* ErRu2Sn (I4/mmm, #139): PBEsol lattice constant a 4.578 Å, length of lattice vector c 6.477 Å, density 11.94 g/cm³, average nearest-neighbour interatomic distance 2.804 Å, average distance d_avg from Ru to the 8 nearest atoms 2.804 Å